Computed values

Al2O3 on Al0.25Ga0.75N(0001), Al atom (bonded to 4 O at 1.71 to 1.81 Å; 2.5 Å from the defect's centre; 4.2 Å into the amorphous Al2O3 from the interface at the N face (000-1) of Al0.25Ga0.75N) at an O vacancy (charge +1; spin moment 1 μB; 3.2 Å into the amorphous Al2O3 from the interface at the N face (000-1) of Al0.25Ga0.75N) in a stack by PBEsol ΔSCF on HSE06 geometries (remark: atoms' shifts narrowly missed their lab check; one small model of the interface; the glass has partly ordered; the mean of any spin-split line; the frozen core made Al's shifts 12% off in test molecules) => core-level Al 2p binding-energy shift (relative to the same atom without the defect) 0.14 eV